Crystal	System	Functional	Remark	Result
the reaction Ru(acac)2(CO)2* → Ru(acac)(CO)2* + acac* on Ru(10-15) precovered with 10.6 B per nm²	1.69 nm² cell, acac: acetylacetonate	harmonic transition-state theory on rev-vdW-DF2	this method missed its lab check on clean surfaces' barriers; the surface itself rearranges; the barrier may be too high, as the path starts above the reactants' lowest state; the search may have missed a lower arrangement of the layer; DFT didn't follow the whole path; may be too fast, as any rise to the separated fragments isn't counted	log10 of the forward rate constant in s⁻¹ (200 °C) 5.7; log10 of the forward rate constant in s⁻¹ (300 °C) 6.9; log10 of the forward rate constant in s⁻¹ (400 °C) 7.6
hexagonal boron nitride	Mg(B), M_tot = 2 μ_B at q = +1, M_tot = 1 μ_B at q = 0	HSE06 hybrid DFT	it has rearranged away from the named sites; such values missed their lab check	emission width at 0 K (electron capture at charge +1) 0.48 eV